[r²SCAN+rVV10 shifted to the HSE06 gap] CuN4H12I4 (C2/m, no. 12): refractive index at 589 nm (at 23° from a) = 1.83, refractive index at 589 nm (along b) = 1.87, refractive index at 589 nm (at 45° from c) = 3.79
[r2SCAN] Li4PtIrO6 (C2, no. 5): volume = 9.2 Å³/atom
[r2SCAN] YPd8Au2 (C2/m, no. 12): states at Fermi level with spin-orbit coupling = 0.65 per eV per atom
[r²SCAN+rVV10] K8PbTe6 (I-42m, no. 121): permittivity at 633 nm (ε1) = 5.3, permittivity at 633 nm (ε2) = 0.20